compound; space group; case; functional; remark; result
VO₂; P4₂/mnm; in the TaO₂ lattice; GGA-PBEsol; doubtful; largest atomic spin magnetic moment 1.088 μB
HfNbTi₂O₈; P422; -; DFT-LDA; -; largest atomic spin magnetic moment 0.347 μB
CoMg₅O₆; P3m1; -; DFT-LDA; -; largest atomic spin magnetic moment 2.359 μB
Ag₄VFe₃O₈; P1; -; r²SCAN; -; largest atomic spin magnetic moment 4.140 μB
CoC2N2S2; -; sheet, +6% uniaxial strain in its plane, at right angles to a shortest lattice vector; GGA-PBE; -; "largest atomic spin magnetic moment 0.818 μB; strain energy per atom 30.13 meV/atom; uniaxial stress as force per unit width (positive for tension) 6.044 N/m"
CrI3; -; sheet; SCAN; -; largest atomic spin magnetic moment 3.082 μB
TaNi₉Al₂; P4/mmm; -; GGA-PBE; -; largest atomic spin magnetic moment 0.090 μB
Mn3S2Se; I-4m2; -; GGA-PBE; not the ground state; largest atomic spin magnetic moment 4.364 μB
Co₂S₂O₉; Fdd2; -; PBE+U; -; largest atomic spin magnetic moment 1.210 μB
Li4V2Ga; Pbam; -; GGA-PBE; -; largest atomic spin magnetic moment 2.150 μB
FeNi₃Zn₃O₈; R3̄m; -; r²SCAN; -; largest atomic spin magnetic moment 3.600 μB
Cu₂NiCrF₇; Imma; -; r²SCAN; -; largest atomic spin magnetic moment 2.920 μB
KTlCr₂F₆; Fm3̄m; +3% equibiaxial strain in (001), other strain components zero; AM05; -; "largest atomic spin magnetic moment 3.726 μB; strain energy per atom 10.82 meV/atom; mean in-plane stress (negative in compression) 3.336 GPa"
Rb2CrGe3O9; R3; -; PBE+U; -; largest atomic spin magnetic moment 2.120 μB
CoGa₂O₄; Fd3̄m; -; GGA-PBEsol; -; largest atomic spin magnetic moment 2.446 μB
AuFeOSe; Cmme; -; HSE; -; largest atomic spin magnetic moment 3.620 μB